{"compound": "a single Mo adatom on Ir(111) under 1.5% of biaxial compression", "method": "r²SCAN+rVV10", "shortest interatomic distance to Ir at the top of the lowest hopping barrier [angstrom]": 2.28, "height above the topmost atom of the clean surface at the saddle point of the lowest-barrier hop [angstrom]": 1.83, "q_Bader at the saddle point of the easiest hop [e]": 0.81, "magnitude of the adatom's Hirshfeld spin moment at the transition state of the lowest-barrier hop [Bohr magnetons]": 0.00}